Calculated properties

r²SCAN+rVV10 gives the reaction N-H* + SiMe3(NEt2) → N-SiMe3* + HNEt2 (first ligand exchange) on beta-Si3N4 (0001) surface, 6.0 NH2/nm² + 6.0 NH/nm² (1.50 nm² cell) a q_B(reacting H, TS) of 0.48 e and a q_B(reacting Si, TS) of 2.95 e.
r²SCAN+rVV10 predicts that the reaction O-H* + HfCp(NMe2)3 → O-Hf(C5H5)(NMe2)2* + HNMe2 (first ligand exchange) on hydroxylated monoclinic HfO2(-111) surface with terminal and bridging OH densities of 2.3 and 2.3 nm⁻², respectively (1.31 nm² cell) has a q_B(reacting H, TS) of 0.57 e, a q_B(reacting Hf, TS) of 2.56 e and a q_B(reacting N, TS) of -1.22 e.
r²SCAN+rVV10 predicts that the reaction O-H* + Hf(NMe2)4 → O-Hf(NMe2)3* + HNMe2 (Hf(NMe2)4 = tetrakis(dimethylamido)hafnium) at a full inhibitor layer of butanal (bound by butanal + H* → C4H9O*; 3.0 per nm²), less one molecule per cell, on hydroxylated m-ZrO2(-111) slab carrying 4.5 bridging OH per nm² (1.33 nm² cell) (remark: an unconfirmed saddle) has a QTAIM charge of the reacting H atom at the transition state of 0.56 e, a QTAIM charge of the reacting Hf atom at the transition state of 2.57 e and a QTAIM charge of the reacting N atom at the transition state of -1.25 e.
r²SCAN+rVV10 predicts that the reaction O-H* + HfCpCl3 → O-HfCl3* + CpH (HfCpCl3 = trichloro(cyclopentadienyl)hafnium) on TiN(111) terminated by a full O overlayer where the next N plane would sit, with one H per three O (0.93 nm² cell) has a QTAIM charge of the reacting H atom at the transition state of 0.48 e and a QTAIM charge of the reacting Hf atom at the transition state of 2.46 e.
r²SCAN+rVV10 gives the reaction O-H* + Ru(acac)3 → O-Ru(acac)2* + Hacac (Ru(acac)3 = tris(acetylacetonato)ruthenium) at a full inhibitor layer of acetic acid (bound by AcOH + OH* → C2H3O2* + H2O; 0.7 per nm²) on methylated amorphous SiO2 with 2.8 Si-CH3/nm² and 1.4 OH/nm² (model of SiOCH) (1.45 nm² cell) (remark: one patch of a glass that a learned potential made; the slab may have a lower form) a QTAIM charge of the reacting H atom at the transition state of 0.67 e and a QTAIM charge of the reacting Ru atom at the transition state of 1.70 e.
r²SCAN+rVV10 predicts that the reaction O-H* + Hf(NEtMe)4 → O-Hf(NEtMe)3* + HNEtMe (first ligand exchange) on hydroxylated wurtzite ZnO(0001) with 5.6 bridging OH/nm² (1.08 nm² cell) (remark: crowded by its periodic images; other bonds change too; the polar slab has an unscreened field) has a q_B(reacting H, TS) of 0.56 e, a q_B(reacting Hf, TS) of 2.60 e and a q_B(reacting N, TS) of -1.22 e.
r²SCAN+rVV10 gives the reaction OH* + BuPO3H2 → O2P(OH)Bu* + H2O (BuPO3H2 = butylphosphonic acid) on Cu2O(100) with 5.6 bridging OH per nm² (a model of copper's native oxide) (1.43 nm² cell) a QTAIM charge of the reacting H atom at the transition state of 0.65 e.